Computed values

crystal & symmetry & case & theory & result \\
\hline
M'-type LuTaO$_{4}$ & - & neutral Lu vacancy, Lu-rich regime & DFT-r2SCAN & E$_{f}$ (unrelaxed) 16.85 eV; change in net magnetic moment 1 Bohr magnetons \\
bridgmanite (MgSiO$_{3}$) & Pnma & self-localized electron & DFT-r2SCAN & stabilisation energy of the self-trapped state 0.03 eV; E$_{c}$ − E$_{t}$ 2.73 eV; lattice deformation energy 2.70 eV \\
MoTeO$_{6}$ & R$\bar{3}$ & native O interstitial, μ$_{i}$ fixed by the host's decomposition phases & r2SCAN with HSE06 band edges & midgap formation energy 1.96 eV \\
Ca$_{2}$CoSbO$_{6}$ & P2$_{1}$/c & (010) surface plane, outermost layer 2 O, subsurface Ca & r2SCAN+U & outward shift δz of outer O atoms with respect to mid-slab -0.17 Å \\
Sr3Ga3Ge2NbO14 & P321 & (11-20) surface, ending in 2 Sr over 2 O and, on the other side, ending in Ga over 2 O & DFT-r2SCAN & avg. surface energy γ$_{s}$ 1.38 J/m2; directionally averaged mean tensile surface stress f -0.3 N/m \\
alpha-YSF & P4/nmm & Br on S's site, in the growth that favours it most & r2SCAN with HSE06 band edges & midgap formation energy -0.79 eV \\
AgGaGeSe$_{4}$ & I$\bar{4}$ & (110) surface plane, outermost layer half a plane of Se, subsurface AgGaSe$_{2}$, from the bulk band edges & r2SCAN+rVV10 & ionization energy 6.6 eV \\
MgSeO$_{4}$ & Pnma & Mg-site Al & r2SCAN with HSE06 band edges & (-2/-1) defect level above the top of the valence band 4.78 eV; (-2/-1) defect level below the bottom of the conduction band 0.84 eV; (-3/-2) defect level above the top of the valence band 5.11 eV; (-3/-2) defect level below the bottom of the conduction band 0.52 eV \\